CrPt6Cu in P4/mmm by DFT-r2SCAN => nearest neighbours (Cr–Pt) 2.74 Å, nearest neighbours (Pt–Cu) 2.74 Å, nearest neighbours (Pt–Pt) 2.74 Å
ScZnIn in P6$_{3}$mc by DFT-r2SCAN => permittivity at 633 nm (ε1) -1.1, permittivity at 633 nm (ε2) 19
VNi4Cu3 in I4/mmm by DFT-r2SCAN => colour CIELAB (L*) 86, colour CIELAB (a*) 0.00, colour CIELAB (b*) 2, colour CIELAB (C*) 2
SrCa$_{3}$Mg$_{8}$ in R3m by DFT-r2SCAN => colour CIELAB (L*) 91, colour CIELAB (a*) -2, colour CIELAB (b*) 19, colour CIELAB (C*) 19
Ca$_{4}$Mg$_{3}$Ga in P4/mmm by DFT-r2SCAN => mean Bader basin volume (Ca) 17.4 Å³, mean Bader basin volume (Mg) 41.5 Å³, mean Bader basin volume (Ga) 40.4 Å³
Ca$_{2}$Ag$_{6}$Ga in R$\bar{3}$m by DFT-r2SCAN => shear modulus 20.9 GPa, Young's modulus 57.1 GPa, Poisson ratio 0.36, density 7.10 g/cm³, hydrostatic bulk modulus 69.9 GPa, universal anisotropy index 0.34
Cs$_{2}$NiSF$_{6}$ in I4/mmm by r2SCAN+U => volume 17.6 Å³ per atom
LaIrC$_{2}$ in Amm2 by DFT-r2SCAN => mean Bader basin volume (La) 19.4 Å³, mean Bader basin volume (Ir) 20.1 Å³, mean Bader basin volume (C) 10.7 Å³
PbRhH$_{2}$F$_{8}$ in C2/m by r2SCAN+rVV10 => electrons per atom (filled shells, Pb 6s) 1.9, band centre from the valence band top (filled shells, Pb 6s) -5.90 eV, electrons per atom (filled shells, Pb 6p) 0.6, band centre from the valence band top (filled shells, Pb 6p) -4.74 eV, electrons per atom (filled shells, Rh 4d) 6.6, band centre from the valence band top (filled shells, Rh 4d) -3.52 eV
NiAu$_{6}$Zn$_{5}$ in Immm by DFT-r2SCAN => mean interband ε2 from 800 to 2500 nm 37
CaPb3Zr4O12 in P1 by DFT-r2SCAN => mean Bader charge (Ca) 1.62 e, mean Bader charge (Pb) 1.38 e, mean Bader charge (Zr) 2.66 e, mean Bader charge (O) -1.36 e
CaLa$_{2}$YCo in P4/mmm by DFT-r2SCAN => electrons per atom (filled shells, Co 3d) 7.9, band centre from the Fermi level (filled shells, Co 3d) -1.88 eV
Li$_{3}$Ta$_{7}$O$_{19}$ in P6$_{3}$/m by DFT-r2SCAN => calculated band gap 3.41 eV
NaInPo2 in I4/mcm by r2SCAN+rVV10 shifted to the HSE06 gap => calculated onset above band gap 0.67 eV, onset of direct absorption at 10 per μm 1.93 eV, direct absorption at 589 nm 27 per μm, efficiency of an ideal solar cell 0.5 μm thick by direct absorption 13.8 %
MgRu$_{2}$Ga$_{2}$ in P4/mbm by DFT-r2SCAN => reflectance (450 nm) 43 %, reflectance (550 nm) 53 %, reflectance (633 nm) 60 %, reflectance (650 nm) 59 %
MgAu$_{4}$Bi$_{5}$ in C2/m by r2SCAN+rVV10 => mean Bader charge (Mg) 1.62 e, mean Bader charge (Au) -0.87 e, mean Bader charge (Bi) 0.37 e
RbFePaO$_{4}$ in Imma by r2SCAN+U => energy above hull 229 meV/atom, density 6.21 g/cm³, formation energy with spin-orbit coupling -2.657 eV/atom
C$_{4}$H$_{12}$F$_{2}$Ga$_{2}$N$_{2}$O$_{8}$P$_{2}$ in P$\bar{1}$ by r2SCAN+rVV10 => energy above hull 65 meV/atom, cohesive energy 4.55 eV/atom, density 2.80 g/cm³
Tl2NiF4 in I4/mmm by r2SCAN+U => nearest neighbours (Ni–F) 1.99 Å, nearest neighbours (Tl–F) 2.86 Å
Zn3GaCr8S16 in R3m by DFT-r2SCAN => formation energy -1.04 eV per atom
Li$_{2}$CaAu$_{2}$As$_{2}$ in R$\bar{3}$m by DFT-r2SCAN => volume 18.7 Å³ per atom
PdAg$_{5}$Au$_{2}$ in Cm by DFT-r2SCAN => volume 17.0 Å³ per atom
Fe2Rh3Cu in P-3m1 by DFT-r2SCAN => states at the Fermi level per eV per atom of its element (Fe 3d) 0.37, states at the Fermi level per eV per atom of its element (Rh 4d) 0.61, states at the Fermi level per eV per atom of its element (Cu 3d) 0.52
CdZnSe2 in Pnma by r2SCAN+rVV10 => electron density of states mass 0.11 m_e, effective density of conduction states at 300 K 9.5e+17 per cm³, distance to the next conduction band 0.74 eV, hole mass 0.67 m_e, hole density of states mass 1.3 m_e, effective density of valence states at 300 K 3.8e+19 per cm³